DFT results

a free-standing (100) film of 6 cation layers cut from non-polar orthorhombic (Pbcn) ZrO2, indexed on a 5.0 × 5.6 × 5.2 Å cell, with 1 × (O replaced by NH) on each face per 29 Å² cell by LDA on r²SCAN+rVV10 geometries (remark: not checked against measurements) -> E(parent bulk) − E(monoclinic P21/c bulk) 198.1 meV per cation